Computed values

Within a collision-limit estimate on ωB97M-V//PBE0-D3(BJ), the gas-phase reaction GeMe3(nBu) → GeMe3 + nBu (remark: not checked against measurements) is found to have a log10(k∞,max/s⁻¹) at 200 °C of -15.6, a log10(k∞,max/s⁻¹) at 300 °C of -9.3 and a log10(k∞,max/s⁻¹) at 400 °C of -4.9.
anatase-phase TiO2 with 1 Dy substituted for Ti and 1 H inserted interstitially in a cell of 8 formula units (lowest arrangement found, stress-free) was studied in HSE06 on r²SCAN+rVV10 geometries (remark: the same calculation in r2SCAN+rVV10 missed its lab check; these methods wrongly put other TiO2 phases below rutile), where its relative phase energy E − E(rutile) equals -77.4 meV per formula unit.
Within scalar-relativistic r²SCAN, an isolated O⁰–Cr⁰ atom pair (lowest electronic state found, spin-unrestricted) is found to have an excess of α over β electrons at an interatomic distance of 0.4 Å of 0.00, an excess of α over β electrons at an interatomic distance of 0.45 Å of 0.00, an excess of α over β electrons at an interatomic distance of 0.5 Å of 2, an excess of α over β electrons at an interatomic distance of 0.6 Å of 2, an excess of α over β electrons at an interatomic distance of 0.7 Å of 2 and an excess of α over β electrons at an interatomic distance of 0.8 Å of 2.
the gas-phase ion-pair formation e⁻ + Ti(MeCp)Cl3 → Ti(MeCp)Cl2⁺ + Cl⁻ + e⁻ was studied in r²SCAN-D4//ωB97X-D3(BJ) (remark: not checked against measurements), where its thermodynamic threshold (T = 0 K) equals 7.69 eV.
Ru_Ta in B-tantalum(V) oxide was studied in DD-RSH-CAM, where its r_min(Ru–O), charge state q = -1 equals 1.80 Å, its Ru off-site displacement, q = -1 equals 0.13 Å, its r_min(Ru–O), charge state q = -2 equals 1.95 Å, its Ru off-site displacement, q = -2 equals 0.19 Å, its r_min(Ru–O), charge state q = -3 equals 1.98 Å and its Ru off-site displacement, q = -3 equals 0.25 Å.
The etch step (*Si)2(*SiF)GeF + HF(g) → (*Si)(*SiF)GeF2 + *SiH (HF breaking the Ge-Si back bond) on Si0.5Ge0.5(100)-(2×1) with its dimer atoms each bearing one F (at a site where one Ge atom starts bonded to F at 1.74, Si at 2.40, Si at 2.41, Si at 2.46 Å, 1.22 nm² cell) was studied in r²SCAN+rVV10 (remark: one random arrangement of the alloy), where its zero-point correction to the activation barrier from the adsorbed state equals -0.13 eV, its zero-point energy correction to the transition-state energy, relative to the separated reactants equals -0.06 eV, its zero-point correction to the adsorption energy before reaction equals 0.07 eV and its ΔZPE of reaction (separated reactants → product) equals 0.01 eV.
calcium monosilicide (space group Cmcm, no. 63) (stoichiometric crystal) was studied in r²SCAN + transition-state theory with r²SCAN vibrations (remark: this method missed its lab check on diffusion in compounds; uses lower magnetic states in which it wasn't relaxed; a lower path may exist), where its diffusion activation energy Q of Ca in the c direction at 300 °C (net atomic transport, not tracer) equals 2.67 eV, its base-10 logarithm of the net-transport diffusion coefficient of calcium along [001], as distinct from its tracer value, in cm²/s at 100 °C equals -36.9, its base-10 logarithm of the net-transport diffusion coefficient of calcium along [001], as distinct from its tracer value, in cm²/s at 300 °C equals -24.3, its base-10 logarithm of the net-transport diffusion coefficient of calcium along [001], as distinct from its tracer value, in cm²/s at 400 °C equals -20.8, its c-axis diffusion prefactor D_0 for net mass transport of Ca (non-tracer) equals 0.2 cm²/s and its activation volume ΔV* of the net-transport diffusion coefficient of Ca along c (not the tracer coefficient) equals 1.31 atomic volumes.
Within ωB97M(2)//PBE0-D3(BJ), the gas-phase reaction Rh(acnac)3 + H2 → RhH(acnac)2 + Hacnac (acnac: 4-methylamino-3-penten-2-onato) (remark: not checked against measurements) is found to have a heat of reaction at 298 K (ΔH, negative if exothermic) of 84.2 kJ mol⁻¹.
HfSn (space group P213) (r2SCAN structure) was studied in r²SCAN + spin-orbit coupling + Boltzmann transport with a constant mean free path (remark: not checked against measurements; the lattice has imaginary phonons at 295 K in one or more functionals), where its orbital contribution to the transverse MR ratio (3-axis avg., B·λ = 100 T·nm) equals 1.1 %, its orbital contribution to the transverse MR ratio (3-axis avg., B·λ = 1000 T·nm) equals 41 %, its three-axis-averaged longitudinal orbital magnetoresistance at Bλ = 100 T·nm equals 0.50 % and its three-axis-averaged longitudinal orbital magnetoresistance at Bλ = 1000 T·nm equals 15 %.
Within r²SCAN+rVV10, Cl-exchanged Si(111):H (one H per top Si atom) with 7.8 H per nm² converted to Cl (1.15 nm² cell) (remark: from a provisional projection) is found to have an ICOHP_avg,before of retained Si–Si back bonds for surface Si that ends up bonded to 1 added Cl of -5.55 eV and a post-modification mean ICOHP of surviving Si-Si back bonds at surface Si bonded to 1 added Cl of -5.52 eV.
Within r²SCAN+rVV10, TiCl4 adsorbed on a free monolayer of MoSe2 (coverage 0.66 per nm², intact) is found to have a net Bader charge of the adsorbate of -0.03 e and an adsorbate-induced shift of the vacuum level of 0.01 eV.
surface V_Si on YSi(001) (CrB prototype, Si/Y termination) (ideal cut) was studied in RPBE (remark: the same calculation in r2SCAN missed its lab check on pure metals' adatoms; this ideal face wouldn't be stable in equilibrium), where its migration barrier parallel to [100] equals 1.34 eV, its total activation energy of diffusion (E_form + E_mig) in the [100] direction, stoichiometric crystal at 300 °C equals 2.26 eV, its E_m (⊥ [100]) equals 2.20 eV and its diffusion activation energy normal to [100], including the defect formation energy, for the stoichiometric crystal at 300 °C equals 3.12 eV.
Within r²SCAN+rVV10, the etch step (*O)HfF3 + HCl(g) → *OH + HfClF3(g) (HCl breaking the last Hf-O back bond; once the site has reacted with 2 HF; Hf in place of the reacting Si atom; the site also has a dative bond to *OH) on α-cristobalite SiO2(101) at a single-silanol coverage of 4.9 groups/nm² (1.63 nm² cell) (remark: the reference surface relaxed to a lower form) is found to have a r(O–H) (newly formed bond, product) of 0.97 Å.
an O vacancy near the interface of HfO2/SiO2 on Si0.75Ge0.25(001) strained to Si (0.3 Å into the Si0.75Ge0.25 from interface 1, the upper (001) face of Si0.75Ge0.25 against SiO2, total charge 0, reaction: among the atoms of Si-Si + HCl, a step that breaks Si-Si and O-H and forms Si-H and Si-H) was studied in RPBE (remark: one path at one site in one model; not checked against measurements), where its initial-state energy on the reaction path, measured from the bare neutral site and isolated HCl equals -0.26 eV.
the gas-phase reaction Mg(EtCp)2 + NH3 → Mg(EtCp)(NH2) + EtCpH was studied in ωB97M-V//PBE0-D3(BJ) (remark: not checked against measurements; the saddle lies below the separated products; the barrier from the reactants' complex may be much higher), where its enthalpy of activation at 298 K (one step, relative to separated reactants) equals 69.6 kJ mol⁻¹, its G_TS − ΣG(separated reactants) at 298 K and 1 bar, one step equals 112 kJ mol⁻¹, its G_TS − ΣG(separated reactants) at 500 K and 1 bar, one step equals 141 kJ mol⁻¹ and its G_TS − ΣG(separated reactants) at 700 K and 1 bar, one step equals 170 kJ mol⁻¹.
Within scalar-relativistic r²SCAN, an isolated Be⁰–Cd⁰ atom pair (lowest electronic state found, positive if the Cd end is positive) is found to have a μ(R = 0.125 Å) of -0.66 D, a μ(R = 0.15 Å) of -0.71 D, a μ(R = 0.2 Å) of -0.55 D, a μ(R = 0.25 Å) of -0.40 D, a μ(R = 0.3 Å) of -0.48 D and a μ(R = 0.35 Å) of -0.68 D.